crystal, system, method, remark, total hafnium spin population [electrons], total lanthanum spin population [electrons], total oxygen spin population [electrons], total silicon spin population [electrons]
baddeleyite-type hafnium oxide, "silicon–lanthanum complex (Si(Hf)–La(Hf)), spin-1/2 center with charge 0 and roughly C1 symmetry", HSE06 hybrid DFT, "a lower, rearranged state exists", -0.02, 0.01, 1.02, 0.00